Crystal, Space group, System, Theory, Remark, Result
clean InP(110), -, "N atom (bonded to 2 C, and to In of the surface) of intact adsorbed pyridine, coverage 0.68 per nm²", r2SCAN on r2SCAN+rVV10 geometries, "less sure, as electrons probably drifted into a level that the hole pulls down", q_Bader(N) with the core hole (hole charge included) -1.24 e; core-hole-induced increase in the adsorbate's Bader electron count (overestimates CT) 0.42
4H-SiC, P63mc, "Al on Si's site next to B on Si's site, 4H polytype, charge -1, spin 1/2, on the hexagonal site of Si and the quasi-cubic site of Si, about Cs symmetry", r2SCAN on HSE06 geometries, -, combined contribution of all aluminum atoms to the net spin magnetisation 0.01 electrons; combined contribution of all boron atoms to the net spin magnetisation 0.00 electrons; combined contribution of all carbon atoms to the net spin magnetisation 0.95 electrons; combined contribution of all silicon atoms to the net spin magnetisation 0.04 electrons
a-InGaO (In:Ga = 1:2), -, "O atom (bonded to 2 In and 2 Ga; 3.52 Å from the defect) at an O vacancy holding two H (charge +2; as one H on metal and a hydroxyl; the missing O was bonded to 1 In and 2 Ga; nearest metals Ga at 1.9 Å, In at 2.2 Å, Ga at 2.5 Å, Ga at 2.8 Å and Ga at 3.6 Å)", r2SCAN meta-GGA, "not checked against measurements; a learned potential made the glass; without the cell's charged background, about 0.2 eV higher per unit of positive charge; with the core hole its sign may differ", initial-state ΔBE(O 1s) vs. the O mean in the defect-free film 0.12 eV; initial-state O 1s core-level binding energy shift relative to the same atom in the defect-free structure 0.43 eV
amorphous In-Ga-Zn oxide (In:Ga:Zn = 1:4:1), -, "O atom (bonded to 2 Ga and 2 Zn; 2.97 Å from the defect) at interstitial H (charge +1; as a hydroxyl; nearest metals Ga at 2.3 Å, Ga at 2.4 Å, Zn at 2.5 Å, Zn at 2.6 Å and Ga at 3.1 Å)", HSE06 on r2SCAN geometries, such values missed their lab check; a learned potential made the glass, electric quadrupole coupling constant C_Q of the O-17 nucleus 4.46 MHz